DFT results

BaS(11-20) surface (No. 194), 8.7 Å film by GGA-PBEsol -> electron affinity 2.06 eV [lab value: BaS (cubic, Fm-3m): electron affinity 0.84 eV (800 K)]
ordered Mg0.75Zn0.25O, thin (100)-oriented layer, about 8 Å thick, with Sn for the outermost Mg by GGA-PBE -> electron affinity 3.05 eV
Cd3SSeTe(100) surface (No. 44), 8.9 Å film by revTPSS -> electron affinity 4.16 eV
Ge3C(11-20) surface (No. 156), 7.3 Å film by optB88-vdW -> electron affinity 4.50 eV
InSb3Te6 (No. 8), 2D slab, 1 layer by PBE+D3(BJ) (remark: doubtful) -> electron affinity 4.62 eV
GaAlNP(11-20) surface (No. 160), 3.5 Å film by GGA-PBE -> electron affinity 3.44 eV
Ga2Al3P2As3(100) surface (No. 44), 8.0 Å film by r2SCAN+D3(BJ) -> electron affinity 4.11 eV
Tl2O (No. 166), 2D slab, 4 layers by optB86b-vdW -> electron affinity 3.96 eV
PbSnO2 (P4mm), sheet, 3 layers by HSE06@PBE (remark: doubtful) -> electron affinity 5.07 eV
HfPt3S3Te2Se3, 2D slab by WC (remark: doubtful) -> electron affinity 4.71 eV
diamond cubic Si(001) surface, 9.5 Å film, hydrogen-capped by HSE06@PBE -> electron affinity 3.51 eV
InS (No. 194), 2D slab, 2 layers by PBE0@PBE -> electron affinity 4.14 eV
Mg2Cd2HgS5(11-20) surface (No. 160), 8.2 Å film by PBE+D3 -> electron affinity 3.77 eV
CuGaAsBr (R3m), (11-20) surface, 6.1 Å film by PBE+D4 -> electron affinity 4.28 eV
Sb2Te3 (No. 166), 2D slab, 3 layers by HSE -> electron affinity 4.29 eV
GeSi5(100) surface (No. 44), 7.8 Å film, hydrogen-capped by GGA-PBEsol -> electron affinity 3.59 eV
MgTe, thin (10-10)-oriented layer, about 12 Å thick by GGA-PBE -> electron affinity 3.40 eV
ordered W0.5Mo0.5O2 (No. 8), 2D slab, 3 layers by HSE -> electron affinity 5.42 eV
LiGaSe2 (R3m), (11-20) surface, 10.1 Å film by MS2 -> electron affinity 4.45 eV
m-ZrO2(100) surface, 5.1 Å film by PBE0@PBE -> electron affinity 2.99 eV [lab value: ZrO2 (phase not stated): electron affinity 2.5 eV]
α-WO3(100) surface (No. 130), 13.4 Å film by BLYP -> electron affinity 7.42 eV [lab value: WO3 (P21/c): electron affinity 6.4 eV]
CdV2O6(010) surface (No. 12), 7.2 Å film by PBE+D2 -> electron affinity 4.63 eV
PbCdS2 (R-3m), (11-20) surface, 6.0 Å film by HSE06@PBE -> electron affinity 3.90 eV
tetragonal SrHfO3(100) surface (No. 140), 8.7 Å film by GGA-PBE -> electron affinity 2.32 eV